HISS predicts that tetragonal HfMoO9W (P4mm) has a computed band gap of 0.00 eV.
HSE predicts that orthorhombic Ir2Pt (Cmcm) has a computed band gap of 0.00 eV.
HSE06+D3(BJ) gives Hf2TiS2Se4 (P-1) a computed band gap of 0.81 eV.
PBEsol+DMFT gives a thin film exposing the (001) face of Ga5Ir6Ni (about 13 Å thick ({110} on the underlying cubic axes), with Al for the outermost Ga) a computed band gap of 0.00 eV.